Computed values

Crystal  Space group  Functional  Remark  Energy of mixing from IrGa3 and CoGa3 in the P42/mnm structure [meV/atom]
CoIrGa6  Pmn21  PBE  doubtful: it includes the strain energy of another functional's geometry  -5.662